According to r²SCAN, La4FeSn [Immm, orthorhombic] has a volume magnetization μ0M of 0.099 T and an electron spin polarisation at εF of 29 %.

According to r²SCAN, V15Au [Pmmm, orthorhombic] has a volume magnetization μ0M of 0.005 T and an electron spin polarisation at εF of 1 %.